First-principles data

compound & symmetry & case & theory & remark & result \\
\hline
α-Al2O3 & R-3c & As on Al's site, charge +1, spin 1/2, about C3 symmetry, nucleus: Al with 6 O at 1.83 to 1.98 Å, 3.53 Å from the atom with the most spin, mean of 3 alike & DFT-HSE06 & this charge is never the stable one; the isotropic part lacks core polarization & smallest-magnitude principal component of A(²⁷Al) 0.34 MHz; ²⁷Al principal hyperfine constant A$_{ii}$ (middle in magnitude) 0.59 MHz; ²⁷Al principal hyperfine constant A$_{ii}$ (largest in magnitude) 2.78 MHz \\
cubic diamond (C) & - & nearest-neighbor $\mathrm{Be_{C}}$–$\mathrm{O_{C}}$ pair, charge -2, Cs symmetry, atom: the defect's Be, with 1 O and 3 C as neighbours & DFT-r2SCAN & - & largest eigenvalue of the on-site force-constant matrix (all other atoms held fixed) 33.2 eV/Å²; self-force constant along the middle principal axis with the rest of the lattice frozen 30.7 eV/Å²; on-site IFC (softest axis, other atoms fixed) 22.2 eV/Å² \\
Si(100)-(2×1) passivated with one H per dimer atom (two per dimer) & - & etch step (*Ge)2(*GeH)SiF + HF(g) + H2O(g) → (*Ge)(*GeH)SiF2 + *GeH + H2O(g) (HF breaking the Si-Ge back bond, with H2O as the proton's relay; Ge in place of three of the site's Si neighbours), 1.18 nm^2 surface supercell & r2SCAN+rVV10 & the saddle covers only a later part of the step & zero-point energy correction to the activation barrier, relative to the adsorbed state -0.11 eV; ΔZPE of the transition state relative to the separated reactants 0.08 eV \\
melt-quenched amorphous InGaZnO$_{4}$ (quench rate 270 K/ps) & - & In atom (bonded to 6 O at 2.12 to 2.22 Å), no defects, quench #6 & HSE06 on r2SCAN geometries & such values missed their lab check, which had only other elements; a learned potential made the glass & C_Q(¹¹⁵In) -113 MHz \\
Ruddlesden-Popper phase Sr$_{3}$Ti$_{2}$O$_{7}$ & - & (001) film at -3% biaxial strain, space group Ccce, the ideal Ruddlesden-Popper cell's axes a ≤ b, single domain at 0 K and fixed strain & DFT (LDA) & the same calculation in r2SCAN+rVV10 missed its lab check & large-signal out-of-plane permittivity over ±1 MV/cm 35.1; induced out-of-plane polarisation at a field of 1 MV/cm 3.02 μC cm⁻²; ESD (1 MV/cm, field normal to film) 1.52 J/cm³ \\
atomic O adsorbed on fluorinated bixbyite In2O3(111), with 3.4 bridging F per nm² & - & θ = 0.56 nm⁻² & r2SCAN+rVV10 & not checked against measurements; a bond of the surface opens & adsorption energy (negative if bound) -2.14 eV; ΔE$_{ads}$ relative to ½ O$_{2}$(g) 0.70 eV \\
the second transition state in the aqueous oxidation of the In-As bond of In(OH)2(H2O)-AsH2 (a cluster model of InAs) by H2O2 & - & 3 further explicit waters, etchant at 1 mol/L, multistep oxidation; at this point: 2 H transfers & B3LYP-D4/C-PCM & - & In-As bond distance (bond to the leaving group) 2.668 Å; absolute value of the imaginary frequency 697 cm-1 \\
surface step CH$_{2}$CH(O)CHC* + O* → CHCH(O)CHC* + OH* on the (111) face of iridium & - & - & r2SCAN+rVV10//rev-vdW-DF2 & the same calculation in rev-vdW-DF2 missed its lab check; a much lower path may exist & ΔE‡ from the separately adsorbed reactants 1.66 eV \\
In-Ga-Zn oxide (amorphous, 3:1:2 metal atomic ratio) & - & In atom (neighbours O at 2.04, 2.08, 2.19 and 2.20 Å; nearest metal Zn at 3.01 Å; 1.9 Å from the defect) with the most spin in its sphere at an O vacancy (charge +1; the missing O was bonded to 4 In; nearest metals In at 1.9 Å, In at 2.2 Å, In at 2.3 Å, In at 2.4 Å and Ga at 3.4 Å) & HSE06 on r2SCAN geometries & not checked against measurements; a learned potential made the glass; it may ionize in a larger cell; this method's Ga and In couplings were 30 to 70% too small in two measured radicals; the isotropic part lacks core polarization & ¹¹⁵In hyperfine tensor average (A$_{xx}$ + A$_{yy}$ + A$_{zz}$)/3 2848 MHz; principal hyperfine parameter A$_{ii}$ of ¹¹⁵In (smallest in magnitude) 2767 MHz; principal value of A(¹¹⁵In) with the second-largest magnitude 2773 MHz; principal ¹¹⁵In hyperfine coupling constant of greatest magnitude 3004 MHz \\
α-quartz SiO$_{2}$ & - & nearest-neighbor $\mathrm{B_{Si}}$–$\mathrm{H_{i}}$ pair, charge -1, spin 1/2, about C1 symmetry, nucleus: O with 2 Si at 1.61 Å, 2.43 Å from the atom with the most spin & PBEsol on HSE06 geometries & this charge is never the stable one & isotropic ¹⁷O HFCC -12.7 MHz; axial component of the ¹⁷O hyperfine tensor, (A∥ − A$_{iso}$)/2 -3.74 MHz; quadrupolar coupling constant χ of oxygen-17 -5.17 MHz; local spin population from Voronoi analysis 0.022 electrons \\
Al(CH3)3 adsorbed on Al-terminated θ-CuAl2(001) precovered with 2.2 hfac per nm² & - & 1.83 nm² cell, hfac: hexafluoroacetylacetonate & optB88-vdW//rev-vdW-DF2 & the same calculation in rev-vdW-DF2 missed its lab check on clean surfaces; the layer rearranges into a lower form than its reference; the search may have missed a lower arrangement of the layer & adsorption energy E$_{ads}$ (negative = bound) -0.77 eV \\
the gas-phase reaction CrO3 → CrO2 + O & - & - & a collision-limit estimate on PBE0-D3(BJ) & not checked against measurements & log10(k∞,max/s⁻¹) at 200 °C -24.5; log10(k∞,max/s⁻¹) at 300 °C -17.1; log10(k∞,max/s⁻¹) at 400 °C -11.9 \\
homogeneous gas reaction in which WCl$_{6}$ and BH$_{3}$ swap ligands to yield WHCl$_{5}$ and BH$_{2}$Cl & - & - & transition-state theory with Eckart tunneling on PBE0-D3(BJ)//ωB97X-D3(BJ) (ωB97X-V for some structures) & not checked against measurements; one step's saddle wasn't found in DFT & log₁₀[k$_{∞}$(100 °C)/(cm³ molec⁻¹ s⁻¹)] -14.1; log₁₀[k$_{∞}$(200 °C)/(cm³ molec⁻¹ s⁻¹)] -13.7; log₁₀[k$_{∞}$(300 °C)/(cm³ molec⁻¹ s⁻¹)] -13.3; log₁₀[k$_{∞}$(400 °C)/(cm³ molec⁻¹ s⁻¹)] -13.1 \\
aqueous conversion of [MoO2(O2)(H2O)2] (roughly trigonal prismatic, singlet, ligand bound by 2 O) to [MoO(O2)(OH)2(H2O)2] (pentagonal bipyramidal, singlet, ligand bound by 2 O) & - & balanced by liquid water; ligand, in any protonation state: peroxide & PBE0-D3(BJ)/SMD//B3LYP-D4 with no outer waters & not checked against measurements & standard Gibbs free energy change at 25 °C 19.8 kJ mol⁻¹ \\
Au & Fm-3m & Li on Au's site & RPBE & the same calculation in PBEsol missed its lab check & diagonal component of the isotropic elastic dipole tensor, P$_{11}$ = P$_{22}$ = P$_{33}$ (positive for lattice expansion) -2.8 eV \\
Nb–Cs pair (neutral atoms, isolated) & - & lowest electronic state found, relative to the separated-atom limit & scalar-relativistic MP2 & not checked against measurements & interatomic potential at 0.8 Å 648.9 eV; interatomic potential at 0.9 Å 417.2 eV; interatomic potential at 1 Å 278.3 eV; interatomic potential at 1.1 Å 188.0 eV; interatomic potential at 1.2 Å 127.6 eV; interatomic potential at 1.3 Å 87.76 eV \\
amorphous Ta$_{2}$O$_{5}$ with 4.7 OH/nm² & - & dicarbonyl(cyclopentadienyl)(ethyl)ruthenium adsorbed, 1.27 nm² supercell, gas pressure 10 Pa & transition-state theory on optB88-vdW//r2SCAN+rVV10 & not checked against measurements; one patch of a glass that a learned potential made; the slab has a lower form & log10 of the equilibrium fractional coverage of the molecular (non-dissociated) precursor state at 250 °C, ignoring its reactions -2.7 \\
CaHgSn & P63mc & r2SCAN structure & r2SCAN + Boltzmann transport with a constant mean free path & not checked against measurements & three-axis-averaged transverse orbital Δρ/ρ(0) at Bℓ = 100 T nm (ℓ the mean free path) 5.7 %; three-axis-averaged transverse orbital Δρ/ρ(0) at Bℓ = 1000 T nm (ℓ the mean free path) 180 %; longitudinal orbital MR ratio [ρ(B) − ρ(0)]/ρ(0) at Bℓ = 100 T nm, three-axis mean 2.0 %; longitudinal orbital MR ratio [ρ(B) − ρ(0)]/ρ(0) at Bℓ = 1000 T nm, three-axis mean 19 % \\
zinc blende AlP & - & $\mathrm{Ru_{Al}}$, each chemical potential set to the energy per atom of the pure element & rev-vdW-DF2 with HSE06 band edges & not checked against measurements & formation energy with the Fermi level at midgap 2.68 eV; energetically most favorable charge state, Fermi level halfway between VBM and CBM 1 e \\
Pt$_{5}$TlSi & P4/mmm & crystal structure from r2SCAN & DFT-HSE06 & - & G/A (ballistic) across (001) 0.408 ×10¹⁵ S/m²; G/A (ballistic) across (100) 0.539 ×10¹⁵ S/m²; G/A (ballistic) across (110) 0.533 ×10¹⁵ S/m²; G/A (ballistic) across (101) 0.523 ×10¹⁵ S/m²; G/A (ballistic) across (111) 0.532 ×10¹⁵ S/m² \\
gas-phase ion-pair formation e⁻ + AsH(tBu) → As(tBu)⁺ (rearranged) + H⁻ + e⁻ & - & - & ωB97M-V//ωB97X-D3(BJ) & not checked against measurements & thermochemical threshold at 0 K 9.90 eV \\
silicon-doped GaAs (F-43m) with a dopant concentration of 8.1×10²⁰ atoms/cm³ (3.7% of the gallium replaced) & - & periodic dopants in the neutral charge state, lattice vectors of the r2SCAN-relaxed undoped host & DFT-r2SCAN & rough, as the carriers share unlike valleys & mean linear eigenstrain of the cell 0.119 %; linear lattice strain per unit dopant concentration 1.46 Å^3 \\
a Si dangling bond (backed by one Ge, one O and one Si) near the interface of HfO2/SiO2 on Si0.75Ge0.25(001) strained to Si & - & 0.6 Å into the Si0.75Ge0.25 from interface 1, the upper (001) face of Si0.75Ge0.25 against SiO2, total charge 0, reaction: among the atoms of Si-Cl + H2O, a step that breaks Si-Cl and O-H and forms Si-O, Hf-Cl and O-H & HISS & one path at one site in one model; not checked against measurements & reaction energy -2.18 eV \\
In-Ga-Zn oxide (amorphous, 5:1:6 metal atomic ratio) & - & O atom (bonded to 1 In and 3 Zn; 3.49 Å from the defect) (the higher in shift of 2 such) at an O vacancy holding one H (charge -1; as H on metal; the missing O was bonded to 2 In and 2 Zn; nearest metals Zn at 1.8 Å, In at 2.0 Å, Zn at 2.3 Å, In at 2.7 Å and In at 3.7 Å) & DFT-r2SCAN & not checked against measurements; a learned potential made the glass; it may ionize in a larger cell; metals trap two of the electrons, and in HSE06 such forms are almost never as stable as charge +1; without the cell's charged background, about 0.2 eV higher per unit of positive charge; with the core hole its sign may differ & O 1s binding energy shift in the initial-state approximation, relative to the O mean in the pristine film -0.05 eV; defect-induced initial-state shift in the O 1s binding energy of the same atom -0.11 eV \\